| compound | symmetry | case | theory | result |
|---|---|---|---|---|
| rhombohedral ordered GeZr0.5Ti0.5O3 | R3m, #160 | +2.4% uniaxial strain along [0001], other dimensions held | optB88-vdW | strain energy 3.211 meV/atom; applied uniaxial stress (σ > 0 for tension) 3.116 GPa |
| trigonal ordered Cd0.5Zn0.5O | P3m1, #156 | +2.4% biaxial strain in the (0001) plane | PBE+D3(BJ) | strain energy 6.279 meV/atom; mean in-plane stress (negative in compression) 3.033 GPa |
| orthorhombic Au2Cu2In3Sn | Pmm2, #25 | -1% biaxial strain in the (010) plane | PET-OMat-S (machine-learned potential) | strain energy 1.191 meV/atom; mean in-plane stress (negative in compression) -0.937 GPa |
| orthorhombic MgTiGeO5 | Amm2, #38 | +2.4% biaxial strain in the (010) plane, other dimensions held | GGA-PBEsol | strain energy 14.23 meV/atom; mean in-plane stress (negative in compression) 8.154 GPa |
| γ-brass Ag5Zn8 | - | +1.5% uniaxial strain along [111] | CHGNet 0.3.0 (machine-learned potential) | strain energy 0.421 meV/atom; applied uniaxial stress (σ > 0 for tension) 0.550 GPa |
| orthorhombic LaYAl2O6 | Imm2, #44 | +1% biaxial strain in the (001) plane | MACE-MPA-0 (machine-learned potential) | strain energy 2.501 meV/atom; mean in-plane stress (negative in compression) 3.620 GPa |
| tetragonal FeCoPtNi5 | P4/mmm, #123 | +2.4% uniaxial strain along [110] | PET-OMat-S (machine-learned potential) | strain energy 4.595 meV/atom; applied uniaxial stress (σ > 0 for tension) 5.034 GPa |
| rhombohedral ordered InP0.5As0.5 | R3m, #160 | +1.2% biaxial strain in the (11-20) plane | GFN1-xTB (tight binding) | strain energy 2.136 meV/atom; mean in-plane stress (negative in compression) 1.077 GPa |
| tetragonal ordered Ba0.5Sr0.5HfO3 | P4/mmm, #123 | +1% uniaxial strain along [110] | RPBE | strain energy 0.916 meV/atom; applied uniaxial stress (σ > 0 for tension) 2.238 GPa |
| Ge2SnSe2Te | Imm2 | +4.5% shear strain between [001] and [100] | rev-vdW-DF2 | strain energy 6.045 meV/atom; shear stress τ 1.664 GPa |
| cubic VFe2Al | Fm-3m, #225 | -3% uniaxial strain along [001] | DFT-LDA | strain energy 13.52 meV/atom; applied uniaxial stress (σ > 0 for tension) -13.35 GPa |
| monoclinic ScCu2InO4 | C2/m, #12 | +2% uniaxial strain along [001] | SevenNet-l3i5 (machine-learned potential) | strain energy 1.895 meV/atom; applied uniaxial stress (σ > 0 for tension) 2.232 GPa |